DFT results

With PBEsol, we obtain for monoclinic molybdenum fluoride MoF5 [C2/m] (remark: it relaxed far from the starting structure) a total magnetic moment per atom of 0.00 μB per atom.